First-principles data

| crystal | symmetry | case | theory | remark | result |
|---|---|---|---|---|---|
| InF3(01-12) | - | ligand transfer F* + BCl3 → Cl* + BFCl2, which hands Cl to a top In atom (originally bonded to 6 F), 1.17 nm² cell | HSE06-D3(BJ)//r²SCAN+rVV10 | r2SCAN+rVV10 missed its lab check on barriers; a lower path may exist; a more strongly bound state lies off this path; the saddle may be that of another motion | largest cumulative energy rise from any state to a later one on the reaction and desorption pathway 0.28 eV |
| silicon-I | - | Ba_Si, 1×10²⁰ defects per cm³ in the +1 charge state, 1 unpaired spin each, Ba displaced from the lattice site, without phonon-carrier scattering | HSE06 (partly with r²SCAN force constants) + T-matrix and Boltzmann transport | the same calculation in r2SCAN missed its lab check on dopants that give free carriers; leaves out scattering by the defect's spin or reorientation; from a small supercell, whose images affect the defect strongly; rough, as an atom is too loosely held to be harmonic | phonon thermal conductivity at 300 K with the defect's mass mismatch but unchanged force constants 73.6 W/m-K; lattice thermal conductivity at 300 K with defect scattering from force-constant changes only 42.5 W/m-K |
| amorphous SiO2 with a surface OH density of 4.1 nm⁻² | - | O atom (in a molecule with no bond to the surface; bonded to H and Si; accepting an H bond from O, donating an H bond to O) of intact adsorbed SiMe3(OH), surface concentration Γ = 0.69 nm⁻² | PBEsol ΔSCF on r²SCAN+rVV10 geometries | not checked against measurements; one small patch, and a learned potential made the glass; the surface is metastable, as it has a lower form | core-level O 1s binding-energy shift (relative to O bonded to H and Si in gaseous SiMe3(OH)) -0.38 eV |
| substitutionally In-doped w-CdS (P6₃mc), In_Cd at 1.39% site fraction of the Cd sublattice, 2.8×10²⁰ cm⁻³ | - | periodic impurity array (q = 0), undoped r2SCAN+rVV10 latt. params., w/o SOC | DFT (r2SCAN) | the same calculation in HSE06 missed its lab check | calculated ΔEg (undoped host, same electron density, jellium background) -0.008 eV; absorption-edge blueshift for the pristine host with as many added electrons and a uniform compensating background 0.762 eV; optical effective mass of the undoped host with the same number of electrons added in a jellium background 0.304 mₑ; unscreened plasma energy Ep of the undoped host with an equal conduction-electron density on a uniform positive background 1.12 eV |
| amorphous In-Ga oxide (In:Ga = 1:1) | - | In atom (neighbours O at 2.11, 2.15, 2.17, 2.28 and 2.31 Å; H at 1.77 Å; nearest metal Ga at 3.04 Å; 1.77 Å from the defect) at interstitial H (charge -1; as H on metal; nearest metals In at 1.8 Å, In at 2.1 Å, Ga at 2.7 Å, In at 3.2 Å and Ga at 3.4 Å) | LAK on r²SCAN geometries | such values missed their lab check, which had only other elements; a learned potential made the glass; usually not the lowest form at this charge; includes a lasting rearrangement of the glass; the sign means little, as η is near 1 | ¹¹⁵In NMR quadrupolar coupling parameter C_Q 259 MHz; asymmetry parameter of the nuclear quadrupole interaction 0.93 |
| unsupported (101) nanosheet comprising 5 cationic layers of t-HfO2 (P42/nmc) | - | reference cell for hkl: 3.6 × 3.6 × 5.2 Å, adsorbate loading per face: 1 HF per 45 Å² | r²SCAN+rVV10 | not checked against measurements; the bare film is only metastable | ΔE_ads per HF vs. the bare slab (exothermic if negative) -2.480 eV |
| extra Ca atom in amorphous phosphosilicate with eight Si per P | - | defect charge +1, energetically preferred site of each cell, arithmetic mean over cells | DFT (r2SCAN) | this method missed its lab check; the glass is a bond-switching model; charge or spin leaves the guest in some cells | nearest-neighbor distance of Ca 2.25 Å |
| ordered Ga0.875Al0.125As | F-43m, #216 | Ru_Al, ordered alloy | hybrid DFT (HSE06) | - | ZPL (e⁻ capture at q = +1) 0.81 eV |
| normal spinel magnesium aluminate | - | Ag_Mg | r²SCAN with HSE06 band edges | this method missed its lab check on levels | ZPL (e⁻ capture at q = 0) 4.27 eV; relaxation energy for electron capture in charge state 0 0.96 eV; mean phonon energy ħω for electron capture at q = 0 87 meV; S (Huang–Rhys, lower bound) for e⁻ capture at q = 0 11.0; classical energy barrier to non-radiative electron capture by the defect in charge state 0 2.86 eV; PL FWHM (300 K, electron capture, initial charge 0) 0.70 eV |
| amorphous Co50Ta50 | - | melt-quenched, begun with parallel moments | DFT (PBEsol) | a learned potential made the glass | approximate Co share of the PDOS at EF 58 %; approximate Ta share of the PDOS at EF 42 % |
| Si-H bond of SiH2(NH2)-H, a model cluster for hydrogen-rich nitride or polysilazane, oxidized by aqueous HO2⁻ | - | 3 more waters included explicitly, 1 mol dm⁻³ etchant, oxidation proceeds stepwise | PBE0-D3(BJ)/SMD//B3LYP-D4 | this method missed its lab check; probably overstates the barrier, as another protonated group would leave first | free energy of activation ΔG_act (25 °C, max. rise from reactants or any prior minimum) 62.3 kJ mol⁻¹; decadic logarithm of the Eyring–Polanyi rate per bond in s⁻¹ at 25 °C with etchant at 1 mol dm⁻³ 1.9 |
| am-In2O3 | - | O atom (bonded to 4 In; 3.11 Å from the defect) at an O vacancy with one H 2.1 Å away (charge -1; as H on metal; the missing O was bonded to 3 In; the metals nearest to the vacant site are In at 1.6 Å, In at 1.8 Å, In at 2.1 Å, In at 3.6 Å and In at 3.8 Å) | LAK on r²SCAN geometries | such values missed their lab check; a learned potential made the glass; it may ionize in a larger cell; metals trap two of the electrons, and in HSE06 such forms are almost never as stable as charge +1 | NQCC C_Q for ¹⁷O 2.23 MHz |